formula, symmetry, functional, average nearest-neighbor distance at the 3-coordinate Ca site [Å]
monoclinic CaAsH, No. 11, hybrid DFT (HSE06), 2.598